{"compound": "BiSbSTe2", "space_group": "R3m", "method": "PET-OMAD-S+D3(BJ) (machine-learned potential)", "remark": "without LO-TO splitting", "top zone-centre optical mode [1/cm]": 208}
{"compound": "WCs2Cl6", "system": "(110)-oriented slab, about 7 Å thick, with bromine in place of the outermost chlorine", "method": "GGA-PBEsol", "average nearest-neighbor distance [Å]": 2.647, "out-of-plane distance between the outermost atoms [Å]": 7.149, "separation between a replacement atom and the closest atom in the rest of the thin film [Å]": 2.492}
{"compound": "Al2Au2Th", "space_group": "Cmme, No. 67", "system": "Cu incorporated on the Au sublattice (5-fold site), sublattice concentration 1/12", "method": "GGA-PBEsol", "DOS within ~0.4 eV of E_F [states/eV per atom]": 0.422}
{"compound": "MnNaH4", "space_group": "Cmmm, No. 65", "method": "GGA-PBE", "DOS within ~0.2 eV of E_F [states/eV per atom]": 0.200, "spin polarisation in the vicinity of the Fermi level [%]": -68.76, "maximum local spin moment [μB]": 2.808}
{"compound": "WMo", "space_group": "Cmme", "system": "neutral W-on-Mo antisite, 36-atom cell, Mo-rich", "method": "RPBE", "remark": "doubtful: it includes the strain energy of another functional's geometry", "defect formation enthalpy ΔH_f [eV]": -0.02}
{"compound": "Sc2AlN3", "space_group": "Cmc21", "method": "revPBE", "E_f [eV atom⁻¹]": -1.65}
{"compound": "Al4Ag", "space_group": "P-6m2, No. 187", "system": "Si incorporated on the Al sublattice (site 3 of 5), sublattice concentration 1/32", "method": "GGA-PBEsol", "substitutional energy [eV]": 0.29}
{"compound": "CuAl", "space_group": "R-3m, No. 166", "method": "PBE+rVV10L", "remark": "doubtful: it includes the strain energy of another functional's geometry", "E_f [eV atom⁻¹]": -0.11, "measured": "CuAl (η2, C2/m): formation enthalpy = -39.9 kJ/mol"}
{"compound": "zinc-blende AlAs", "space_group": "F-43m", "system": "(110) surface, 8.1 Å film", "method": "HSEsol", "computed E_g [eV]": 1.80, "measured": "bulk AlAs (F-43m): band gap = 2.23 eV"}
{"compound": "ZrO2", "space_group": "P42/nmc", "system": "(100) surface, 5.3 Å film", "method": "GGA-PBE", "E_vac − E_CBM [eV]": 2.01, "measured": "ZrO2 (phase not stated): electron affinity = 2.4 eV"}
{"compound": "YLaSe2", "space_group": "P4/mmm, No. 123", "method": "LDA", "theoretical density [g/cm³]": 6.461, "average nearest-neighbor distance [Å]": 2.914, "mean bond length at the La site for 6-fold coordination [Å]": 2.916, "mean bond length at the Y site for 6-fold coordination [Å]": 2.916}
{"compound": "Sn2TiSe6", "space_group": "P-3m1, No. 164", "system": "In incorporated on the Sn sublattice, sublattice concentration 1/8", "method": "PBE+D3(BJ)", "remark": "doubtful", "net spin magnetisation per cell [μB]": 0.979}
{"compound": "FeCo", "system": "(110)-oriented slab, about 12 Å thick, with titanium in place of the outermost iron", "method": "LDA", "DOS within ~0.2 eV of E_F [states/eV per atom]": 1.063, "spin polarisation in the vicinity of the Fermi level [%]": -33.64, "maximum local spin moment [μB]": 2.531}
{"compound": "Al3In2BN6", "space_group": "P1", "method": "GW (G0W0 from PBE)", "computed E_g [eV]": 3.36}
{"compound": "InAlPSb", "space_group": "P3m1", "method": "PET-OMAD-S (machine-learned potential)", "E_f [eV atom⁻¹]": -0.18}
{"compound": "NiCoB2 (0 1 0) surface", "space_group": "Amm2, No. 38", "system": "slab thickness = 5.7 Å", "method": "SevenNet-l3i5 (machine-learned potential)", "γ_surf [J/m²]": 2.39}